First-principles data

HSE predicts that Mg on Al's site in Cu3GaAl2Se6 (C2) (site 2b at 0 0.75 0.5) has a (-/0) acceptor level above the valence band of 0.08 eV and a (-/0) acceptor level below the conduction band of 1.83 eV.
HSE gives Al on Ti's site in SrTiO3 (P4mm) (remark: By its imaginary polar vibration the perfect crystal would distort at 0 K, and these numbers are for the undistorted form) a (-/+) transition level above the valence band of 0.54 eV and a (-/+) transition level below the conduction band of 2.82 eV.
r²SCAN predicts that a defect pair of the O vacancy and Ge-site P (V(O)–P(Ge)) in alpha-quartz GeO₂ (#152) (remark: P_Ge–v_O(+3) has rearranged away from the named sites; P_Ge–v_O(+3) may not be converged) has a (+/3+) transition level above the valence band of 1.65 eV.
r²SCAN predicts that a defect pair of the O vacancy and Al-site Hf (V(O)–Hf(Al)) in rhombohedral LaAlO₃ (#167) has a (2+/3+) triple donor level above the valence band of 2.09 eV, a (+/2+) double donor level above the valence band of 2.75 eV, a (0/+) donor level above the valence band of 4.15 eV and a (-/0) acceptor level above the valence band of 4.30 eV.